1. interstitial molecular H2 in amorphous InGaZnO4 quenched at 270 K/ps, averaged over sites neighbouring voids: r²SCAN (remark: a learned potential made the glass; not checked against measurements) lowest single-hop migration barrier of H2 in charge state 0 0.69 eV, lowest single-hop barrier for H2 dissociation into a metal-bound H and a hydroxyl in charge state 0 0.47 eV
2. single H2 molecule in an interstitial position in amorphous 1:1 In-Zn oxide, averaged over sites neighbouring voids: HSE06 (relaxed in HSE06) (remark: a learned potential made the glass; not checked against measurements) lowest single-hop barrier for H2 dissociation into a metal-bound H and a hydroxyl in charge state 0 0.42 eV, lowest single-hop migration barrier of H2 in charge state 0 1.09 eV
3. single H2 molecule in an interstitial position in amorphous 1:2 In-Zn oxide, averaged over sites neighbouring voids: HSE06 (remark: a learned potential made the glass; not checked against measurements) lowest single-hop barrier for H2 dissociation into a metal-bound H and a hydroxyl in charge state 0 0.40 eV, lowest single-hop migration barrier of H2 in charge state 0 1.12 eV
4. (H2)_i in amorphous In–Ga–Zn–O (In:Ga:Zn = 2:3:1), averaged over sites neighbouring voids: DD-PBE0 (remark: a learned potential made the glass; not checked against measurements) lowest single-hop barrier for H2 dissociation into a metal-bound H and a hydroxyl in charge state 0 0.63 eV, lowest single-hop migration barrier of H2 in charge state 0 1.01 eV